DFT results

Compound, System, Theory, Remark, Longitudinal sound speed along c at open circuit [km/s]
wz-AlN with a cation-site B concentration of 16.7%, "(0001) film, -1% epitaxial strain, one Al40B8N48 SQS supercell", DFT (LDA), not checked against measurements, 11.29
wurtzite AlN co-doped with Mg (8.33% of cation sites) and Hf (8.33% of cation sites), "(0001) film, +3% epitaxial strain, one Al40Mg4Hf4N48 SQS supercell", DFT (r2SCAN), not checked against measurements, 8.53